DFT results

* Si dangling bond (backed by two Si and one Ge) with N in place of the Si near the interface of HfO2/SiO2 on Si0.75Ge0.25(001) strained to Si, 0.5 Å into the Si0.75Ge0.25 from interface 1, the upper (001) face of Si0.75Ge0.25 against SiO2: TASK (remark: one site in one model; the same calculation in HSE06 missed its lab check) thermodynamic charge transition level ε(0/-1) referenced to the Si0.75Ge0.25 valence band maximum 0.79 eV
* V_Si near the interface of Si0.75Ge0.25 grown pseudomorphically on Si(001), 3.4 Å into the Si from interface 1, at a site bonded to 4 Si: TASK (remark: one site in one model; one charge is only metastable; a nearby site is lower; a lower state of another sort isn't counted; the same calculation in HSE06 missed its lab check) thermodynamic charge transition level ε(+1/0) referenced to the Si0.75Ge0.25 valence band maximum -0.24 eV
* H_i near the SiO2/Si-strained Si0.75Ge0.25(001) interface, 5.4 Å into the amorphous SiO2 from interface 1, bonded to 1 O at charge +1, bonded to 1 Si at charge -1: TASK (remark: one site in one model; a metastable level in HSE06; the same calculation in HSE06 missed its lab check) thermodynamic charge transition level ε(+1/0) referenced to the Si0.75Ge0.25 valence band maximum 0.25 eV